DFT results

Q: What does r²SCAN+rVV10 give for CsAuSnSe3 (C2/m)?
A: The energy spacing of the two uppermost valence bands is 0.04 eV.

Task: estimate the r2SCAN meta-GGA result for Al2RuTi (F-43m).
Answer: energy spacing of the two uppermost valence bands 0.00 eV

Task: estimate the r2SCAN meta-GGA result for Pr4Ga2O9 (P21/c).
Answer: energy spacing of the two uppermost valence bands 0.00 eV

Q: What does r2SCAN meta-GGA give for AlAgLi2F6 (R3)?
A: The energy spacing of the two uppermost valence bands is 0.00 eV.

Q: What does r²SCAN+rVV10 give for ZrOTe (P4/nmm)?
A: The energy spacing of the two uppermost valence bands is 0.00 eV.

Q: What does r2SCAN meta-GGA give for Ba2Zn2As2O (C2/m)?
A: The energy spacing of the two uppermost valence bands is 0.00 eV.

Task: estimate the r²SCAN+rVV10 result for CdFrP (P4/nmm).
Answer: energy spacing of the two uppermost valence bands 0.00 eV

Q: What does r2SCAN meta-GGA give for LaTeF (P63/mmc)?
A: The energy spacing of the two uppermost valence bands is 0.00 eV.

Q: What does r2SCAN meta-GGA give for Ag3Sc3ZrS8 (R-3m)?
A: The energy spacing of the two uppermost valence bands is 0.00 eV.

Task: estimate the r2SCAN meta-GGA result for Al4Lu2Sr6O15 (C2).
Answer: energy spacing of the two uppermost valence bands 0.01 eV

Task: estimate the r²SCAN+rVV10 result for C4H8CdF4MoN2O4 (P3_221).
Answer: energy spacing of the two uppermost valence bands 0.00 eV

Q: What does r2SCAN meta-GGA give for Li3TmBi2Se6 (C2/m)?
A: The energy spacing of the two uppermost valence bands is 0.52 eV.